DFT results

Fe2CoAs2P4 (P-1), (10-2) facet, spin-restricted | DFT (r2SCAN) (remark: may be polar) | surface formation energy 1.62 J/m2
AgGaSnSiP4 (I-4), (101) surface | DFT (r2SCAN) (remark: may be polar) | surface formation energy 0.86 J/m2
Li2Ti3Pd2AuIn2Al (I-4m2), (110) facet | DFT (r2SCAN) (remark: may be polar) | surface formation energy 1.69 J/m2
AuGa (Pnma), (011) facet | DFT (PBEsol) | surface formation energy 0.86 J/m2
MgHf2N3 (Immm), (001) facet | DFT (r2SCAN) | surface formation energy 1.52 J/m2
NaTlGa2Te3 (C2/m), (001) facet | r2SCAN+rVV10 | surface formation energy 0.36 J/m2
WMoTe2Se2 (P-6m2), (0001) facet | r2SCAN+rVV10 | surface formation energy 0.20 J/m2
WBe2 (I4/mmm), (103) surface | DFT (r2SCAN) | surface formation energy 2.24 J/m2
BiRe4S8Br2 (P-1), (001) facet | r2SCAN+rVV10 | surface formation energy 0.17 J/m2
Bi2TeS2 (R3m), (0001) facet | DFT (r2SCAN) | surface formation energy 0.07 J/m2
MgBeP2S6 (P-31c), (0001) facet | r2SCAN+rVV10 | surface formation energy 0.14 J/m2
MgAlSiP3 (Cc), (101) surface | DFT (r2SCAN) | surface formation energy 0.95 J/m2
ScS (P63/mmc), (10-10) surface | DFT (r2SCAN) | surface formation energy 0.82 J/m2
Na11AgAl4F24 (R3), (0001) facet | DFT (r2SCAN) (remark: may be polar) | surface formation energy 0.64 J/m2
SiC (P-3m1), (01-12) surface | DFT (r2SCAN) | surface formation energy 3.36 J/m2 [experiment: SiC (phase not stated): mean surface energy = 2.8 J/m² (ceramic)]
ZnGaSnAs3 (C2221), (401) facet | DFT (r2SCAN) | surface formation energy 0.75 J/m2
LiAu7 (Fm-3m), (211) surface | DFT (r2SCAN) | surface formation energy 0.97 J/m2
CsRbTlAsTe3 (P213), (210) facet | r2SCAN+rVV10 | surface formation energy 0.28 J/m2
Hf3Ti7O20 (P2/c), (010) facet | DFT (r2SCAN) | surface formation energy 1.01 J/m2
SrCaSn2O6 (Pmc21), (001) facet | DFT (r2SCAN) | surface formation energy 1.44 J/m2
Zr5Mo (C2/m), (11-2) facet | DFT (r2SCAN) | surface formation energy 1.70 J/m2
ZnAl5As6 (P31m), (10-10) surface | DFT (r2SCAN) | surface formation energy 0.74 J/m2
beryllium monoxide (Pnma), (001) facet | r2SCAN+rVV10 | surface formation energy 1.30 J/m2
magnesium telluride (R-3m), (01-12) facet | r2SCAN+rVV10 | surface formation energy 0.59 J/m2
Cs6CdGeSb4 (P21/m), (10-2) facet | DFT (r2SCAN) (remark: perhaps lowered by a distortion) | surface formation energy 0.14 J/m2
Er3Ru4Al12 (P63/mmc), (21-30) surface | DFT (r2SCAN) | surface formation energy 1.75 J/m2
BaHgGeTe4 (Ama2), (111) surface | DFT (r2SCAN) | surface formation energy 0.31 J/m2
Zr6N7 (R-3), (3-2-12) facet | DFT (r2SCAN) | surface formation energy 1.37 J/m2
MgGa2SiAs4 (Pmn21), (230) facet | r2SCAN+rVV10 | surface formation energy 0.76 J/m2
MgZr4N6 (C2/m), (11-1) surface | DFT (r2SCAN) | surface formation energy 1.41 J/m2
Rb2CdZn2GeTe6 (P212121), (011) facet | DFT (r2SCAN) (remark: perhaps lowered by a distortion) | surface formation energy 0.20 J/m2
BaPbLa2Ga2O8 (P21), (011) facet | DFT (r2SCAN) | surface formation energy 0.87 J/m2